double perovskite WCdBa2O6, Ga incorporated on the Cd sublattice (Ga_Cd), substitution level 1/4 | r2SCAN | total spin moment ms of the cell: 1 μB | largest on-site spin moment: 0.170 μB
CuCo3Mg2O8 (R3m, #160), neutral Cu on the Mg site (Cu_Mg) (4-fold site), 28-site supercell | r2SCAN | total spin moment ms of the cell: 5 μB | largest on-site spin moment: 0.579 μB
MnV2Br6 (C2/m, #12), neutral Br vacancy (Vac_Br) (next to 1 Mn and 2 V), 27-site supercell | rVV10 (remark: not the ground state; doubtful: the moment doesn't fit the electron count, so bands are partly filled on this k-mesh) | total spin moment ms of the cell: 33.61 μB | largest on-site spin moment: 4.500 μB
Na2ScAgF6 (R3), neutral Na vacancy (site 2 of 2), 30-atom cell | r2SCAN+D3(BJ)-ATM | total spin moment ms of the cell: 1 μB | largest on-site spin moment: 0.571 μB
reidite (zirconium orthosilicate), La incorporated on the Zr sublattice (La_Zr), substitution level 1/4 | PBEsol | total spin moment ms of the cell: 0.991 μB | largest on-site spin moment: 0.140 μB
Al4Fe8U (I4/mmm, #139), Co incorporated on the Fe sublattice (Co_Fe) (site 2 of 2), 12.5% Co doping | rVV10 (remark: doubtful: differences from other cells or methods may come from unequal k-meshes, smearings or other settings) | total spin moment ms of the cell: 9.607 μB
Ga4PAs2Sb (Pm), neutral Sb vacancy, 32-atom cell | optB86b-vdW (remark: doubtful) | total spin moment ms of the cell: 0.332 μB | largest on-site spin moment: 0.052 μB
SrRaBr4 (R-3m, #166), Y incorporated on the Sr sublattice (Y_Sr), substitution level 1/4 | r2SCAN | total spin moment ms of the cell: 0.995 μB | largest on-site spin moment: 0.652 μB
TiZnSiO5 (Cc, #9), Al incorporated on the Zn sublattice (Al_Zn), substitution level 1/4 | WC | total spin moment ms of the cell: 1 μB | largest on-site spin moment: 0.675 μB
Ti2HfMgO7 (C2, #5), Cl incorporated on the O sublattice (Cl_O) (site 1 of 4), substitution level 1/21 | PBEsol | total spin moment ms of the cell: 1 μB | largest on-site spin moment: 0.362 μB
Mg3Al2Se6 (R3), neutral Al-on-Mg antisite, 33-atom cell | rSCAN | total spin moment ms of the cell: 1 μB | largest on-site spin moment: 0.172 μB
WO3 (Pbcn), Ru substituting for W, 1 in 8 | r2SCAN+rVV10 | total spin moment ms of the cell: 2 μB | largest on-site spin moment: 0.895 μB
monoclinic TaBiBa2O6, Nb incorporated on the Bi sublattice (Nb_Bi), substitution level 1/4 | r2SCAN+D3(BJ)-ATM | total spin moment ms of the cell: 2 μB | largest on-site spin moment: 1.006 μB
Co3Nb3GeSi2 (P-6, #174), Ga incorporated on the Si sublattice (Ga_Si) (next to 3 Co and 6 Nb), 16.7% Ga doping | WC | total spin moment ms of the cell: 3.82 μB | largest on-site spin moment: 0.411 μB
MgGe2O5 (C2/c, #15), Sb incorporated on the Ge sublattice (Sb_Ge) (4-fold site), substitution level 1/8 | BEEF-vdW | total spin moment ms of the cell: 0.925 μB | largest on-site spin moment: 0.169 μB
In2CuSe3Cl (P1, #1), neutral In vacancy (V_In) (site 2 of 2), 35-site supercell | r2SCAN | total spin moment ms of the cell: 1 μB | largest on-site spin moment: 0.269 μB
KFeTi2O6 (C2/c), N substituting for O (site 3 of 3), 1 in 24 | LDA+U (remark: not the ground state) | total spin moment ms of the cell: 19 μB | largest on-site spin moment: 4.079 μB
InAl5As6 (C2), neutral As vacancy (next to 3 Al and 1 In), 48-atom cell | PBEsol | total spin moment ms of the cell: 1 μB | largest on-site spin moment: 0.080 μB
rhombohedral LN (R3c, #161), Ga incorporated on the Li sublattice (Ga_Li), substitution level 1/8 | r2SCAN+D3(BJ) (remark: doubtful: the moment doesn't fit the electron count, so bands are partly filled on this k-mesh) | total spin moment ms of the cell: 1.407 μB | largest on-site spin moment: 0.129 μB
GaAl6P6As (R3m), neutral P vacancy (site 2 of 6), 42-atom cell | PBEsol (remark: doubtful) | total spin moment ms of the cell: 0.374 μB | largest on-site spin moment: 0.035 μB
AlNaP2S6 (Fdd2, #43), neutral Na self-interstitial (Na_i), 40-site supercell | r2SCAN (remark: doubtful) | total spin moment ms of the cell: 0.500 μB | largest on-site spin moment: 0.045 μB
orthorhombic potassium niobium oxide, Ge incorporated on the Nb sublattice (Ge_Nb), substitution level 1/8 | HSE06 (remark: doubtful) | total spin moment ms of the cell: 1 μB
Li3Cs2Br5 (C2/m, #12), Se incorporated on the Br sublattice (Se_Br) (4-fold site), substitution level 1/15 | LDA | total spin moment ms of the cell: 1 μB | largest on-site spin moment: 0.420 μB
Y4Ba3O9 (R3, #146), La incorporated on the Ba sublattice (La_Ba) (site 3 of 3), 16.7% La doping | PBEsol | total spin moment ms of the cell: 1 μB | largest on-site spin moment: 0.073 μB